Calculated properties

the gas-phase reaction Ru(CH2CHCH2)2(cod) → Ru(cyclo[CH2CH2CHCHCH2CHCHCH])(CH2CHCH2) + CH3CHCH2, cod: 1,5-cyclooctadiene by r2SCAN+rVV10//PBE0-D3(BJ) (remark: the same calculation in ωB97M-V missed its lab check on main-group barriers) -> single-step activation enthalpy at 298 K 241.1 kJ/mol
gas-phase dissociative ionization e⁻ + SiH(OEt)2 → Si(OEt)2 + H⁺ + 2 e⁻ by ωB97M-V//ωB97X-D3(BJ) (remark: not checked against measurements) -> thermodynamic threshold energy at 0 K 15.01 eV
free-standing 1T-PtS2 monolayer with Rh at the Pt site by HSE06 hybrid DFT (remark: a hybrid suits the metal reservoir poorly; not checked against measurements) -> formation energy when neutral (from fcc Rh and fcc Pt) 0.64 eV
V_OH defect (one H inside an O vacancy) in a-In-Ga-Zn-O with In:Ga:Zn = 1:4:1, 24 sampled sites that can trap electrons, Fermi level at the conduction band minimum by DD-PBE0 (remark: a learned potential made the glass; not checked against measurements) -> fraction of sites with thermodynamically stable charge state +1 58 %, fraction of sites with thermodynamically stable charge state -1 42 %
reaction Ru(Me-amd)2(CO)2* → Ru(Me-amd)2(CO)* + CO* on Ru(0001) precovered with 10.1 H per nm², 1.59 nm² cell, Me-amd: N,N'-dimethylacetamidinate by RPBE//rev-vdW-DF2 (remark: the search may have missed a lower arrangement of the layer; the reactant is unbound in this method, so this means little) -> activation energy from the adsorbed reactant 0.16 eV
HfZrO4 [Pc], N on O's site next to N on O's site, polar orthorhombic phase, Hf and Zr in alternate (001) planes, charge +4, at a 4-fold site of O, C1 symmetry, local vibrational mode: the only one, mainly a stretch of N-N by RPBE at r2SCAN's lattice (remark: its lab check passed, but had no case like this) -> mode frequency (harmonic) 2110 cm^-1
low-density non-crystalline InGaZnO4 (mass density 5.24 g/cm³), O atom (neighbours Ga at 1.75 Å (which has 3 O), Ga at 1.90 Å (4 O), Zn at 1.96 Å (4 O); 2.95 Å from the defect) at an O vacancy (charge +2; the missing O was bonded to 2 In and 1 Ga; nearest metals In at 2.4 Å, Ga at 2.5 Å, In at 2.6 Å, Ga at 3.2 Å and In at 3.4 Å) by LAK ΔSCF on r2SCAN geometries (remark: not checked against measurements; a learned potential made the glass; without the cell's charged background, about 0.2 eV higher per unit of positive charge) -> ΔBE(O 1s) relative to the O mean in the defect-free film 1.34 eV
reaction Ru(Me-amd)(CO)* → Ru(CO)* + Me-amd* on Ru/Si-terminated CsCl-type RuSi(110), Me-amd: N,N'-dimethylacetamidinate by optB88-vdW//rev-vdW-DF2 (remark: this method puts whole depositions too far uphill) -> ΔE of reaction with adsorbates at infinite separation 0.67 eV